Simulation summary

r²SCAN-D4//ωB97X-D3(BJ) (ωB97X-V for some structures) predicts that the reactant complex of the gas-phase protolysis Ni(acac)2 + HN(CH3)2 → Ni(N(CH3)2)(acac) + Hacac (triplet; Hacac: acetylacetone (enol), acac: acetylacetonate) (remark: not checked against measurements; a ground state's spin is unsure) has a relative enthalpy at 298 K (vs. separated reactants) of -94.4 kJ mol⁻¹. DFT-LDA predicts that zb Al0.67Sc0.33N with 2.08% anion substitution by P (fully relaxed, single Al32Sc16PN47 SQS) (remark: not checked against measurements) has an energy above the wurtzite phase of 105.1 meV per formula unit. transition-state theory with Eckart tunneling on ωB97M-V//ωB97X-D3(BJ) predicts that the ligand redistribution ReF6(g) + BH3(g) → ReHF5(g) + BH2F(g) (remark: not checked against measurements; strong spin-orbit coupling is left out) has a log10 rate constant (cm3 molecule-1 s-1, 100 °C, high-P limit) of -17.3, a log10 rate constant (cm3 molecule-1 s-1, 200 °C, high-P limit) of -16.3, a log10 rate constant (cm3 molecule-1 s-1, 300 °C, high-P limit) of -15.6 and a log10 rate constant (cm3 molecule-1 s-1, 400 °C, high-P limit) of -15.1. rev-vdW-DF2 predicts that CH3 adsorbates on η2-CuAl(001) with Al/Cu termination, b < c < a axis convention (in-plane cell area 1.23 nm²) (remark: the surface itself rearranges) has an eΦ at an adsorbate coverage of 9.7 per nm² of 4.67 eV and a Δq_Bader per adsorbate (mean, negative for electron gain) at 9.7 nm⁻² of -0.65 e. optB88-vdW on rev-vdW-DF2 geometries gives an ordered monolayer of the phosphonic acid C2H7O3P (R-PO(OH)2 → RPO3H* + ½ H2, R = ethyl) on bare Ni(111) (3.85 molecules per nm², 1 per cell) (remark: not checked against measurements) a grafting energy per molecule from the vapour onto the ungrafted surface (favourable when negative) of -1.70 eV. rev-vdW-DF2 gives adsorbed SiIOH splitting into adsorbed OH and SiI on tetragonal MoSi2(110) with Mo/Si termination a TS O···Si distance (bond cleavage) of 2.02 Å, a modulus of the imaginary harmonic frequency of the transition structure on a rigid slab of 66 1/cm, a net Bader charge on the adsorbate in the activated complex of -0.78 e and a ZPE correction to Ea,fwd of -0.03 eV. HSE06 on r²SCAN geometries predicts that a metal with a share of the trapped electrons at an O vacancy holding one H (charge -1; with two electrons trapped on metals) in non-crystalline Ga2O3 (remark: such values missed their lab check; a learned potential made the glass; some sites aren't minima in HSE06; some sites include a lasting rearrangement of the glass) has a mean magnitude of the ⁷¹Ga quadrupole coupling constant C_Q over the 4 sites bonded to 3 O and 1 H of 29.1 MHz and a site-averaged size of the nuclear quadrupole coupling constant C_Q of ⁷¹Ga over 8 sites with 4 O neighbors of 24.3 MHz. CCSD(T)//ωB97X-D3(BJ) gives gas-phase formation of the bare Cr⁺ ion via e⁻ + Cr(C6H6) → Cr⁺ + C6H6 + 2e⁻ (remark: not checked against measurements) a thermochemical onset at 0 K of 7.09 eV. r²SCAN on r²SCAN+rVV10 geometries predicts that a surface Si atom (bonded to 3 Co and 3 Si, and to Br of the adsorbate; 0.1 Å below the adsorbate-free surface's top heavy atom; one of 2 alike) beside reacted SiBr4 (split into Br2Si (on Co and Si) and 2 × Br (on Co and Si)) on pristine CoSi2(111) terminated by a complete Si–Co–Si triple layer (adsorbate coverage of 0.91 per nm²) (remark: other products may be lower) has a net Bader charge of the silicon atom in the ground state of 0.83 e, a net Bader charge of the core-ionized silicon atom, core-hole charge included of -0.13 e and a range (max − min) of Si 2p3/2 shifts over like atoms in the initial-state approximation of 0.15 eV. HSE06 on r²SCAN+rVV10 geometries predicts that Sc-doped polar orthorhombic HfO2 (Pca2₁) with Sc on 12.5% of cation sites and charge-compensating vacancies on 3.12% of O sites ((001) thin film, +2% epitaxial strain, one Hf28Sc4O62 SQS supercell, lowest unconstrained path found for ferroelectric switching of 32 f.u.) has a computed energy band gap (at the transition state) of 5.37 eV. LAK on r²SCAN geometries predicts that an O atom (bonded to 1 In and 3 Zn; 3.58 Å from the defect) at an O vacancy holding one H (charge -1; as H on metal; the missing O was bonded to 1 In and 2 Zn; nearest metals Zn at 1.7 Å, Zn at 1.9 Å, In at 2.1 Å, Zn at 3.3 Å and Zn at 3.5 Å) in amorphous In-Zn-O with In:Zn = 1:1 (remark: such values missed their lab check; a learned potential made the glass; it may ionize in a larger cell; metals trap two of the electrons, and in HSE06 such forms are almost never as stable as charge +1) has a nuclear quadrupole coupling constant C_Q of ¹⁷O of -2.56 MHz. hybrid DFT (HSE06) predicts that N_Si–H complex near the SiO2/Si(001) interface (model 3) (at a depth of 3.9 Å in the Si from interface 1) (remark: one site in one model) has a M_tot (spin) for charge state 0 of 0.00 Bohr magnetons. DFT (r2SCAN) predicts that C migration by the interstitial mechanism in Nb2N (P-31m) (at rest C takes a site of N and pushes that atom out, at the highest saddle for diffusion within the (001) plane, C next to 6 Nb) has a q_Bader(C) of -1.54 e and a QTAIM atomic basin volume of C of 11.3 Å³. B3LYP-D4/C-PCM gives the third intermediate in the aqueous cleavage of the Si-O bond of SiF3-OSi(OH)3 (a cluster model of SiO2) by H3PO4 (4 further explicit waters, etchant at 1 mol/L, associative path; at this point: adduct) a Si(central)–O(leaving) bond length of 1.894 Å. DFT (r2SCAN) gives near-interface N_O plus H in an a-SiO2/a-InGaZnO4 stack (6.3 Å into the a-InGaZnO4 from interface 2) (remark: one site in one model; includes a wider rearrangement of the stack; an unsure charge correction; the passivant doesn't stay bonded at the defect; not checked against measurements) a hydrogen binding energy (positive when bound, relative to the free atom) for a charge-conserving reaction at q = +3 of 3.37 eV. DFT (r2SCAN) predicts that an O atom (bonded to 2 Ga and 1 Zn; 2.73 Å from the defect) at interstitial H (charge +1; as a hydroxyl; nearest metals Ga at 2.3 Å, Zn at 2.3 Å, Ga at 2.6 Å, Ga at 2.7 Å and Ga at 2.8 Å) in amorphous Ga-Zn-O with Ga:Zn = 5:1 (remark: such values missed their lab check; a learned potential made the glass; includes a lasting rearrangement of the glass) has a nuclear quadrupole coupling constant C_Q of ¹⁷O of -2.95 MHz and an asymmetry parameter η of the electric field gradient tensor of 0.52. hybrid DFT (HSE06) gives the cross-layer C_TeV_Te complex in suspended monolayer 2H-MoTe2 (remark: such sites, shapes and spins missed their lab check) a total magnetic moment (spin only) in charge state +1 of 1 Bohr magnetons, a distance from C to the nearest Mo atom, charge state q = +1 of 1.92 Å, a Bader partial charge on the C atom, cell charge +1 of -1.27 e, a total magnetic moment (spin only) in charge state 0 of 0.0 Bohr magnetons, a distance from C to the nearest Mo atom, charge state q = 0 of 1.95 Å and a Bader partial charge on the C atom, cell charge 0 of -1.24 e. rev-vdW-DF2//r²SCAN+rVV10 predicts that the ligand transfer F* + Hhfac → hfac* + HF, which hands hfac to a top Li atom (originally bonded to 5 F) on LiF(100) (1.18 nm² cell) (remark: r2SCAN+rVV10 missed its lab check on barriers; a higher saddle may lie on the way; a lower path may exist; no saddle was found; the barrier may be largely the molecule's release from another site; the product has a lower form) has a largest cumulative energy rise from any state to a later one on the reaction and desorption pathway of 1.69 eV. harmonic transition-state theory on optB88-vdW//rev-vdW-DF2 predicts that the reaction Al(iPr-amd)(CH3)2* → Al(iPr-amd)(CH3)* + CH3* on Al-terminated Ni2Al3(10-11) (iPr-amd: N,N'-diisopropylacetamidinate) (remark: the same calculation in rev-vdW-DF2 missed its lab check on barriers; the barrier may be too low, as DFT didn't follow the whole path; the barrier may be far too high, as the path may not begin at the reactant's lowest pose) has a log10(k1/s⁻¹), forward step, T = 200 °C of 5.7, a log10(k1/s⁻¹), forward step, T = 300 °C of 7.2, a log10(k1/s⁻¹), forward step, T = 400 °C of 8.2, a log10(k_rev/s⁻¹) at 300 °C, per site at unit coverages of -1.2 and a base-10 logarithm of the reactive sticking coefficient at 300 °C of 0.0. HSE06 at r²SCAN's lattice predicts that interstitial H in cubic calcium difluoride (Fm-3m) (charge +1, D2h symmetry, local vibrational mode: the 3rd highest of 3, a bend or wag of H across its bonds to F and F) has a harmonic frequency of 1067 1/cm. r²SCAN+rVV10 gives the reaction Se-Se + H2S → Se-SH + H-Se of one molecule with one Se-Se bond in glassy GeSe2 (at one 2.36 Å bond picked as typical, with the attacked Se bonded to 1 Se and 1 Ge, and the leaving Se to 1 Ge and 1 Se at an angle of 98° to the bond) (remark: a learned potential made the glass; the highest of 2 saddles) a computed zone-centre energy gap of the cell at the reaction's saddle point of 0.94 eV. DD-r²SCAN predicts that a Si monovacancy next to interstitial H in α-quartz silicon dioxide (P3221) (spin magnetic moments of 1 and 0 μB in charge states -2 and -3, respectively, metastable in charge state -2) (remark: one charge is never the lowest (negative U); an unsure charge correction; such values missed their lab check) has a reorganisation energy λ for q = -2, starting at the q = -3 equilibrium geometry of 1.44 eV, a Huang–Rhys S of the final charge state -2 after a vertical transition at the geometry of charge state -3 of 32, an effective mode energy in charge state -2, one-dimensional -2/-3 configuration coordinate of 38 meV, a reorganisation energy λ for q = -3, starting at the q = -2 equilibrium geometry of 1.47 eV, a Huang–Rhys S of the final charge state -3 after a vertical transition at the geometry of charge state -2 of 30 and an effective mode energy in charge state -3, one-dimensional -2/-3 configuration coordinate of 41 meV. DFT (r2SCAN) predicts that a Ga atom (neighbours O at 1.82, 1.89 and 1.90 Å; H at 1.56 Å; nearest metal Zn at 2.83 Å; 1.56 Å from the defect) at interstitial H (charge -1; as H on metal; nearest metals Ga at 1.6 Å, Ga at 2.4 Å, Zn at 3.0 Å, Zn at 3.2 Å and Zn at 3.3 Å) in amorphous Ga-Zn oxide (Ga:Zn = 1:2) (remark: not checked against measurements; a learned potential made the glass; usually not the lowest form at this charge; includes a lasting rearrangement of the glass; without the cell's charged background, about 0.2 eV higher per unit of positive charge; with the core hole its sign may differ) has a Ga 1s binding energy shift without final-state effects, relative to the Ga average in the defect-free film of -0.09 eV and a Ga 1s binding energy shift without final-state effects, relative to the same atom in the absence of the defect of -0.15 eV. DFT (r2SCAN) gives interstitial Mg in HfN (Fm-3m) a q_Bader(Mg) of 1.60 e, a magnetic moment on the Mg atom of 0 Bohr magnetons, a relaxation volume of 17.6 Å³, a nearest Mg–N separation of 1.95 Å and a nearest Mg–Hf separation of 2.36 Å. r²SCAN+rVV10 gives a surface Ti atom (bonded to 8 Si, and to Se of the adsorbate; level with the adsorbate-free surface's top heavy atom) beside intact adsorbed H2Se on clean (001) face of TiSi2 in the C54 structure (adsorbate coverage of 0.64 per nm²) (remark: the thin slab distorts; the surface is metastable, as it has a lower form; at best metastable, as a reacted form is lower) a smallest bond length d(Ti–Si) of 2.55 Å, a maximum bond distance r_max(Ti–Si) of 2.89 Å and a Ti–Se bond length to the adsorbate of 2.72 Å. DFT (r2SCAN) predicts that the recoil ejection of HfF4 from the surface of initially bare monoclinic HfO2(-111), then modified (O replaced by 2 F: 5.3 per nm²) (kick along the outward normal to the group HfF4 as a whole with ligands that it shared with its neighbours, which has 3 Hf-O, 1 Hf-F and 4 F-Hf bonds to the surface and whose Hf lies 1.86 Å below the highest atom, 1.31 nm² cell at 0 K) has an average QTAIM charge of the F atoms directly bonded to it before the impulse of -0.79 e, an average QTAIM charge of the Hf atoms directly bonded to it before the impulse of 2.67 e and an average QTAIM charge of the O atoms directly bonded to it before the impulse of -1.28 e. r²SCAN+rVV10 predicts that the reaction Si-O + H2 → Si-H + H-O of one molecule with one Si-O bond in a-SiOₓ (x = 1.5, Si44O66 model) (at one 1.66 Å bond picked for a low transition state, with the attacked Si bonded to 2 O and 2 Si, and the leaving O to 2 Si at an angle of 147° to the bond, with the molecule beside it, before it reacts) (remark: the glass is a bond-switching model) has a net Bader charge of the silicon atom under attack of 1.72 e, an AIM charge on the departing oxygen atom of -1.64 e, a Bader charge q of the attacking H from the incoming molecule of 0.01 e and a QTAIM charge of the transferred H atom of -0.01 e. harmonic transition-state theory on r²SCAN+rVV10//rev-vdW-DF2 predicts that the reaction RhCl(PF3)2* + Al* → Rh(PF3)2* + AlCl* on Rh(211) (remark: the same calculation in rev-vdW-DF2 missed its lab check on barriers; a bond is so stretched that an adsorbate may be little more than its pieces; the barrier may be far too high, as the path may not begin at the reactant's lowest pose; the path may not begin at the reactant's pose; the slab's lower magnetic state isn't used; further bonds break past the saddle) has a log10 of the site-normalized forward rate constant in s⁻¹ at unit coverages, 200 °C of 4.0, a log10 of the site-normalized forward rate constant in s⁻¹ at unit coverages, 300 °C of 5.5 and a log10 of the site-normalized forward rate constant in s⁻¹ at unit coverages, 400 °C of 6.5. HSE06 ΔSCF on r²SCAN+rVV10 geometries predicts that an O atom (bonded to O, and to Ga and In of the surface) of intact adsorbed O2 on clean In0.5Ga0.5As(110) surface (adsorbate coverage of 0.69 per nm²) (remark: not checked against measurements; the alloy is an ordered stand-in; a bond of the surface opens; less sure, as electrons probably drifted into a level that the hole pulls down) has an O 1s chemical shift referenced to the oxygen atom bonded to 2 H in the free H2O molecule of -3.60 eV. transition-state theory with Eckart tunneling on PW6B95-D3(BJ)//ωB97X-D3(BJ) gives the gas-phase protolysis Ga(CH3)(OH)2 + H2O → Ga(OH)3 + CH4 (remark: the same calculation in ωB97M-V missed its lab check on rates) a log10 rate constant (cm3 molecule-1 s-1, 100 °C, high-P limit) of -23.6, a log10 rate constant (cm3 molecule-1 s-1, 200 °C, high-P limit) of -21.6, a log10 rate constant (cm3 molecule-1 s-1, 300 °C, high-P limit) of -20.1 and a log10 rate constant (cm3 molecule-1 s-1, 400 °C, high-P limit) of -19.1. HSE06 on r²SCAN geometries predicts that an O atom (neighbours Zn at 2.07 Å (which has 4 O), In at 2.11 Å (4 O), In at 2.12 Å (4 O), Zn at 2.23 Å (4 O); 2.32 Å from the defect) at an O vacancy (charge +2; the missing O was bonded to 3 In and 1 Zn; nearest metals In at 2.3 Å, In at 2.4 Å, In at 2.7 Å, Zn at 2.8 Å and Zn at 3.2 Å) in amorphous In-Zn oxide (In:Zn = 1:5) (remark: such values missed their lab check; a learned potential made the glass) has a nuclear quadrupole coupling constant C_Q of ¹⁷O of 4.84 MHz and an asymmetry parameter η of the electric field gradient tensor of 0.25. LDA + Kubo-Greenwood on PBEsol geometries predicts that random substitution of silicon by tin in orthorhombic nickel monosilicide (Pnma) (Si-site fraction 6%, overall site fraction 3.1/100, no phonons, direction-averaged) (remark: the extrapolation to zero broadening is over 20% unsure) has a residual resistivity ρ0 of 7.2 μΩ·cm and a specific residual resistivity of the defects ρ0/c of 2.3 μΩ cm per % of sites.